Computed values

[r2SCAN+rVV10] rocksalt CaTe: calculated density = 4.35 g/cm3, energy above the lowest-energy combination of other phases = -998 meV/atom, cohesion energy = 4.29 eV/atom [experiment: density 4.33 g/cm³ (B1), cohesive energy 662 kJ/mol (heats of formation)]
[r2SCAN+U+rVV10] Zn2V4O9 (space group P-1, #2): calculated density = 5.30 g/cm3, energy above the lowest-energy combination of other phases = 51 meV/atom
[vdW-DF-cx] PtTe (space group R-3m): calculated density = 11.86 g/cm3, energy above the lowest-energy combination of other phases = -1 meV/atom, N(EF) = 0.48 per eV per atom
[DFT (r2SCAN)] SrLa2O4 (space group Pnma): calculated density = 6.11 g/cm3, energy above the lowest-energy combination of other phases = 43 meV/atom, cohesion energy = 6.44 eV/atom
[DFT (r2SCAN)] Ce7Rh3 (space group P63mc, #186): calculated density = 7.95 g/cm3, energy above the lowest-energy combination of other phases = 1 meV/atom, cohesion energy = 4.90 eV/atom, N(EF) = 1.74 per eV per atom
[DFT (r2SCAN)] Ni3In (space group Pm-3m): calculated density = 9.55 g/cm3, energy above the lowest-energy combination of other phases = 75 meV/atom, cohesion energy = 4.11 eV/atom, N(EF) = 0.65 per eV per atom
[DFT (r2SCAN)] KNbN2 (space group Pbca, #61): calculated density = 3.68 g/cm3, energy above the lowest-energy combination of other phases = -237 meV/atom, cohesion energy = 5.22 eV/atom
[r2SCAN+rVV10] Th2Ga (space group I4/mcm): calculated density = 10.81 g/cm3, energy above the lowest-energy combination of other phases = -8 meV/atom, cohesion energy = 5.66 eV/atom, N(EF) = 0.83 per eV per atom